Simulation summary

NiAl(110)/Pb-terminated PbTiO3(100) (tetragonal perovskite type) by r2SCAN+rVV10 (remark: this method failed its lab check) => work of separation 0.77 J/m², work of adhesion (at most twice the metal's surface energy) 0.77 J/m², contact angle 128 degrees
Ge/Al0.5Ga0.5As0.5625P0.4375 on Ge(110) by HSE06 + SOC => hole barrier from the first layer into the second 1.072 eV, calculated first layer's gap 0.716 eV, calculated second layer's gap 1.972 eV
cubic Si(110) with a cubic GaP(110) overlayer, coincidence cell 2 by r2SCAN+rVV10 with HSE06 band edges (remark: this method missed its lab check) => valence offset (film less substrate) -0.42 eV, conduction offset (film less substrate) 0.68 eV [experiment: the interface of Si with GaP: valence band offset = 0.8 eV (Si's edge is the higher, photoemission), conduction band offset = 0.33 eV (GaP's edge is the higher, (110) face, amorphous or crystalline Si on GaP(110), photoemission)]
P-4m2 CdZnTe2(112) [zincblende (110)] on P21/m ZrS3(001) by r2SCAN+rVV10 => work of separation 0.22 J/m², shortest distance across 3.75 Å, interface dipole 0.03 eV
rhombohedral MoS2(0001) grown on hexagonal Al5C3N(0001) by r2SCAN+rVV10 => work of separation 0.78 J/m², shortest distance across 2.59 Å, interface dipole 0.95 eV
amorphous Ta0.7Y0.3O2.2 on 4H-SiC by dielectric-dependent PBE0 (remark: a learned potential made the glass) => calculated insulator gap 5.856 eV
cubic MgAg(111) grown on rhombohedral Al2O3(0001) by r2SCAN+rVV10 => shortest distance across 2.18 Å, interface dipole 0.37 eV
a-Zr0.6Ti0.4O2 gate dielectric on GaN by r2SCAN with hybrid band edges (remark: a learned potential made the glass) => hole barrier 1.03 eV